{"compound": "SiFI2(a) → SiI2(a) + F(a) on the Si-terminated (111) face of TiSi2, Strukturbericht C54", "method": "harmonic transition-state theory on optB88-vdW//rev-vdW-DF2", "remark": "the same calculation in rev-vdW-DF2 missed its lab check on barriers", "log10 of the forward rate constant in s⁻¹ (200 °C)": 7.2, "log10 of the forward rate constant in s⁻¹ (300 °C)": 8.2, "log10 of the forward rate constant in s⁻¹ (400 °C)": 8.9, "log10 of the backward rate constant in s⁻¹ (300 °C, per site at unit coverages)": 10.1}
{"compound": "amorphous InGaZnO4 of low density (5.24 g/cm³)", "system": "O atom (bonded to 1 Ga and 2 Zn; 2.98 Å from the defect) at an O vacancy holding one H (charge -1; as H on metal; the missing O was bonded to 2 Ga and 1 Zn; nearest metals Ga at 1.7 Å, Ga at 1.8 Å, Zn at 3.1 Å, Zn at 3.3 Å and In at 3.4 Å)", "method": "r²SCAN", "remark": "such values missed their lab check; a learned potential made the glass; metals trap two of the electrons, and in HSE06 such forms are almost never as stable as charge +1", "quadrupole coupling C_Q of ¹⁷O [MHz]": 4.66, "field-gradient asymmetry η": 0.50}
{"compound": "antipolar orthorhombic (Pbca) Hf0.5Zr0.5O2 doped with 6.25 cat.% Gd, charge-compensated by oxygen vacancies on 1.56% of the O sites", "system": "clamped to the polar phase's (111) plane at -1% biaxial strain, in its own lowest orientation, one quasi-random Hf15Zr15Gd2O63 cell", "method": "r²SCAN+rVV10", "mean Bader charge of Gd [e]": 2.19, "mean Bader charge of Hf [e]": 2.73, "mean Bader charge of Zr [e]": 2.68, "mean Bader charge of O [e]": -1.36}
{"compound": "atomic H adsorbed on Co/Si-terminated CoSi(100) precovered with 20.5 Co per nm²", "system": "1.17 nm² cell", "method": "rev-vdW-DF2", "remark": "this method missed its lab check on clean surfaces", "formation energy (against H2(g)) [eV]": -0.61, "change in adsorption energy from the clean surface (positive if weaker) [eV]": -0.39}
{"compound": "hydrogenated amorphous silicon, with 10% H (modelled as H12Si108)", "system": "reaction Si-H + H2 → Si-H + H2 of one molecule with one Si-H bond, at one 1.5 Å bond picked for a low transition state, with the attacked Si bonded to 1 H and 3 Si, and the leaving H to 1 Si", "method": "r²SCAN+rVV10", "remark": "a learned potential made the glass; some cells of the glass have a lower form; an exchange, so it measures only a rearrangement of the glass", "zero-point correction to the reaction energy (from the free gas and the empty glass, with the by-product removed to the gas) [eV]": 0.00}
{"compound": "amorphous In-Ga-Zn oxide (In:Ga:Zn = 2:2:1)", "system": "O atom (bonded to 1 In and 2 Ga at 1.84 to 2.22 Å), defect-free, quenched sample 8", "method": "HSE06 on r²SCAN geometries", "remark": "such values missed their lab check; a learned potential made the glass", "quadrupole coupling C_Q of ¹⁷O [MHz]": 5.77}
{"compound": "w-GaN:Gd with Gd at 25% of cation sites", "system": "stress-free, one quasi-random Ga36Gd12N48 cell", "method": "r²SCAN+rVV10", "remark": "not checked against measurements", "lattice constant a [Å]": 3.347, "lattice constant c [Å]": 5.305}
{"compound": "thermal ALD of Mo on Mo(110) from Mo(PF3)6, then NH3, then H2", "system": "doses: 10 Pa for 2 s then 100 Pa for 10 s then 100 Pa for 10 s, with 5 s purges", "method": "a mean-field microkinetic model on RPBE//rev-vdW-DF2 (worse than guessing on published processes)", "remark": "this model missed its lab check; no growth of Mo; that may be false, as this functional puts deposition too far uphill", "net Mo growth per cycle (100 °C) [atoms/nm²]": 0.00, "net Mo growth per cycle (200 °C) [atoms/nm²]": 0.00, "net Mo growth per cycle (300 °C) [atoms/nm²]": 0.00, "net Mo growth per cycle (400 °C) [atoms/nm²]": 0.00}
{"compound": "amorphous In-Ga-Zn oxide (In:Ga:Zn = 2:3:1)", "system": "Zn atom (bonded to 4 O; 3.22 Å from the defect) at an O vacancy holding one H (charge -1; as H on metal; the missing O was bonded to 1 In and 2 Ga; nearest metals Ga at 2.0 Å, In at 2.1 Å, Ga at 2.2 Å, Ga at 2.6 Å and Ga at 3.4 Å)", "method": "r²SCAN", "remark": "not checked against measurements; a learned potential made the glass; it may ionize in a larger cell; metals trap two of the electrons, and in HSE06 such forms are almost never as stable as charge +1; without the cell's charged background, about 0.2 eV higher per unit of positive charge; with the core hole its sign may differ", "initial-state Zn 1s binding-energy shift (relative to its element's mean in the defect-free film) [eV]": 0.32, "initial-state Zn 1s binding-energy shift (relative to the same atom without the defect) [eV]": 0.04}
{"compound": "dried amorphous SiO2 substrate with exposed, strained silicon sites and 1.4 × 10¹⁴ free OH groups per cm²", "system": "C atom (in C4H10N; bonded to 3 H and C; one of 2 alike) of reacted SiH2(NEt2)2 (split into C4H12NSi (on O) and C4H10N (on Si)), coverage 0.69 per nm²", "method": "PBEsol ΔSCF on r²SCAN+rVV10 geometries", "remark": "not checked against measurements; one small patch, and a learned potential made the glass; the surface is metastable, as it has a lower form; other products may be lower", "core-level C 1s binding-energy shift (relative to C bonded to 3 H and C in gaseous SiH2(NEt2)2) [eV]": 0.01}
{"compound": "C", "space_group": "Fd-3m", "system": "S on C's site, neutral, 1e20 defects/cm³", "method": "r²SCAN + T-matrix and Boltzmann transport", "remark": "this method missed its lab check", "mean phonon-defect scattering rate from the mass change alone (4 THz) [ns⁻¹]": 0.13, "mean phonon-defect scattering rate from the mass change alone (6 THz) [ns⁻¹]": 0.80, "mean phonon-defect scattering rate from the mass change alone (8 THz) [ns⁻¹]": 3.3, "mean phonon-defect scattering rate from the mass change alone (12 THz) [ns⁻¹]": 47, "mean phonon-defect scattering rate from the mass change alone (16 THz) [ns⁻¹]": 130, "mean phonon-defect scattering rate from the mass change alone (24 THz) [ns⁻¹]": 64}
{"compound": "orthorhombic Pca2₁ HfO2 with Zr on 75% of cation sites, the dopants ordered in consecutive neighbouring cation planes perpendicular to the polar phase's a axis", "system": "stress-free, Zr24Hf8O64 cell", "method": "r²SCAN", "remark": "not checked against measurements", "Hill bulk modulus [GPa]": 210, "Hill shear modulus [GPa]": 110}
{"compound": "a free-standing (100) film of 7 cation layers cut from rock salt (Fm-3m) MgO", "system": "3×3 cell, bare, doped with 1 Ca for Mg per 79 Å² cell, dopants in the second cation layer", "method": "LDA on r²SCAN+rVV10 geometries", "remark": "not checked against measurements", "solution energy (taking up rock-salt CaO and giving off rock-salt MgO) [eV per Ca]": 0.814, "change on doping in the vacuum-level step (face near the dopants minus far face) [eV]": 0.03}
{"compound": "Ru(dmbd)(CO)3 adsorbed on Al-terminated RuAl(100) precovered with 4.3 C2H5 per nm²", "system": "1.61 nm² cell, dmbd: 2,3-dimethylbutadiene", "method": "rev-vdW-DF2", "remark": "this method missed its lab check on clean surfaces; it binds differently on the clean surface", "change in adsorption energy from the clean surface (positive if weaker) [eV]": 0.72}
{"compound": "Rh(CO)2 on Rh(211)", "method": "optB88-vdW//rev-vdW-DF2", "remark": "the same calculation in rev-vdW-DF2 missed its lab check", "formation energy (against Rh(s), CH4(g), H2O(g) and H2(g)) [eV]": 1.61}
{"compound": "monoclinic ZrO2", "space_group": "P21/c", "system": "Nb on Zr's site next to interstitial H, charge 0, C1 symmetry, local vibrational mode: the 2nd highest of 3", "method": "r²SCAN", "share of the mode's kinetic energy (on the defect's H)": 0.95, "share of the mode's kinetic energy (on an O 2.12 Å from the defect's H)": 0.03}